At the rev-vdW-DF2 level, a (0 1 0)-oriented surface of orthorhombic zirconium zinc silicide (Zr₂ZnSi) in Amm2, orthorhombic (3.8 Å thick film) shows an electronic DOS in a window of about ±0.2 eV centered on the Fermi energy of 0.982 states/eV per atom. According to DFT (PBEsol), Fe3Al2 in Fdd2 has a longitudinal sound velocity vl (polycrystalline) of 5.777 km s⁻¹, a polycrystalline shear wave velocity of 2.410 km s⁻¹ and a Debye temperature derived from elastic moduli of 353.7 K. At the DFT (r2SCAN) level, a (1 1 0)-oriented surface of tetragonal Zr-In-Al compound Zr₃In₂Al in P4/mmm, tetragonal (4.4 Å thick film) shows a mean nearest-neighbour (NN) spacing of 2.965 Å, a height difference between the highest and lowest nuclei in the film of 2.248 Å and a smallest interatomic separation of 2.775 Å. At the hybrid DFT (HSE06) level, Zn at the Cu position (Zn_Cu) (next to 4 As and 6 Cu) in rhombohedral calcium copper arsenide (CaCu₄As₂) in R-3m, rhombohedral (site fraction 1/16) shows an electronic DOS in a window of about ±0.4 eV centered on the Fermi energy of 0.118 states/eV per atom.